Computed values

When trigonal InGaPSb (P3m1, trigonal) ((0001)-plane biaxial strain: -3%, cell clamped out of plane) is calculated with LAK, the mean density of states in a window of roughly ±0.2 eV centred on EF is 0.124 states/eV per atom. We ran HISS on V3Cu2 (I4/mmm) (at 4 GPa) and found that its mean density of states in a window of roughly ±0.2 eV centred on EF is 0.474 states/eV per atom. When rhombohedral RbPtF6 (R-3m, rhombohedral) is calculated with DFT (r2SCAN) (remark: doubtful: the cell's symmetry or starting geometry may have kept it from a lower structure), the mean density of states in a window of roughly ±0.2 eV centred on EF is 1.491 states/eV per atom. We ran DFT (r2SCAN) on Mg2Ni (I4/mcm) (remark: doubtful) and found that its mean density of states in a window of roughly ±0.2 eV centred on EF is 0.307 states/eV per atom. We ran hybrid DFT (HSE06) on tetragonal Ge5C3 (P-4m2, tetragonal) and found that its mean density of states in a window of roughly ±0.2 eV centred on EF is 0.179 states/eV per atom. When Ni3Sn4 (C2/m) (at 10 GPa) is calculated with DFT (PBEsol), the mean density of states in a window of roughly ±0.2 eV centred on EF is 0.368 states/eV per atom. We ran DFT (PBEsol) on rhombohedral Gd2Ru3Pt (R-3m, rhombohedral) and found that its mean density of states in a window of roughly ±0.2 eV centred on EF is 0.742 states/eV per atom, its spin polarization P close to the Fermi level is -2.74 %, its G_VRH is 59.39 GPa, its Young's modulus E in the Hill approximation is 160.7 GPa, its elastic stiffness c11 is 266.0 GPa and its elastic stiffness c12 is 176.9 GPa. We ran HISS on Y2Mn2CSi2 (C2/m) (at 1.5 GPa) and found that its mean density of states in a window of roughly ±0.2 eV centred on EF is 0.239 states/eV per atom, its spin polarization P close to the Fermi level is 42.58 % and its maximum spin magnetic moment on a single atom is 3.710 μ_B. When rhombohedral Mg2TiNbO6 (R3, rhombohedral) is calculated with PBEsol+SOC, the mean density of states in a window of roughly ±0.2 eV centred on EF is 0.426 states/eV per atom, the maximum spin magnetic moment on a single atom is 0.478 μ_B and the maximum on-site orbital magnetic moment (absolute value) is 0.030 μ_B. We ran optB88-vdW on tetragonal W2S (P4/nmm, tetragonal) (cell parameters taken from Nb2S) and found that its mean density of states in a window of roughly ±0.2 eV centred on EF is 0.903 states/eV per atom. When TaWMo4 (Cmmm) is calculated with DFT (LDA), the mean density of states in a window of roughly ±0.2 eV centred on EF is 0.501 states/eV per atom. When L12 ScRh3 (cell parameters taken from TaRh3) is calculated with r²SCAN+SOC, the mean density of states in a window of roughly ±0.2 eV centred on EF is 0.804 states/eV per atom and the mean Fermi velocity ⟨vF⟩ is 4.347 10⁵ m/s. When cubic YZn4Ag (F-43m, cubic) is calculated with DFT (r2SCAN), the mean density of states in a window of roughly ±0.2 eV centred on EF is 0.495 states/eV per atom, the directionally averaged bare plasma frequency is 5.427 eV and the bulk resistivity × MFP, directional mean is 11.29 10⁻¹⁶ Ω m². When tetragonal YCr2GeSi (I4mm, tetragonal) is calculated with rMS-RPBEl (remark: not the ground state), the mean density of states in a window of roughly ±0.2 eV centred on EF is 0.826 states/eV per atom, the spin polarization P close to the Fermi level is 11.91 % and the maximum spin magnetic moment on a single atom is 1.405 μ_B. When monoclinic SnMoTe4 (Cm, monoclinic) is calculated with hybrid DFT (HSE06), the mean density of states in a window of roughly ±0.2 eV centred on EF is 0.409 states/eV per atom. When rhombohedral LuLaC2 (R-3m, rhombohedral) is calculated with MS0, the mean density of states in a window of roughly ±0.2 eV centred on EF is 1.164 states/eV per atom. When Ti4InGa (C2/m) is calculated with WC, the mean density of states in a window of roughly ±0.2 eV centred on EF is 0.847 states/eV per atom. When tetragonal SrMgZnGa2 (I-4m2, tetragonal) ((110) in-plane biaxial strain of +1.5%) is calculated with vdW-DF-cx, the mean density of states in a window of roughly ±0.2 eV centred on EF is 0.440 states/eV per atom, the energy relative to the unstrained structure is 3.195 meV per atom and the mean in-plane stress σ∥ (positive = tensile) is 1.482 GPa. We ran DFT (LDA) on tetragonal LaCoP (I41md, tetragonal) ((001)-plane biaxial strain: +1.6%, cell clamped out of plane) and found that its mean density of states in a window of roughly ±0.2 eV centred on EF is 1.045 states/eV per atom, its energy relative to the unstrained structure is 8.139 meV per atom and its mean in-plane stress σ∥ (positive = tensile) is 4.279 GPa. We ran r²SCAN+SOC on In4PbS3 (I4/mmm) and found that its mean density of states in a window of roughly ±0.2 eV centred on EF is 0.259 states/eV per atom. We ran hybrid DFT (HSE06) on monoclinic ScHfTi2N4 (P2/m, monoclinic) and found that its mean density of states in a window of roughly ±0.2 eV centred on EF is 0.303 states/eV per atom. When orthorhombic La2PtNiZn4 (Amm2, orthorhombic) (cell parameters taken from La2PtAuZn4) is calculated with DFT (r2SCAN), the mean density of states in a window of roughly ±0.2 eV centred on EF is 0.515 states/eV per atom. When HfAu4Zn (Cmmm) is calculated with DFT (PBEsol), the mean density of states in a window of roughly ±0.2 eV centred on EF is 0.369 states/eV per atom, the G_VRH is 28.52 GPa, the Young's modulus E in the Hill approximation is 80.80 GPa, the directionally averaged bare plasma frequency is 4.688 eV, the bulk resistivity × MFP, directional mean is 16.26 10⁻¹⁶ Ω m² and the isotropic Poisson ratio (VRH) is 0.417. We ran DFT (r2SCAN) on rhombohedral CuPtF6 (R-3, rhombohedral) (+2% axial strain in the [0001] direction) and found that its mean density of states in a window of roughly ±0.2 eV centred on EF is 0.645 states/eV per atom, its spin polarization P close to the Fermi level is -100 %, its maximum spin magnetic moment on a single atom is 0.792 μ_B, its energy relative to the unstrained structure is 0.851 meV per atom and its uniaxial stress (tension positive) is 1.198 GPa.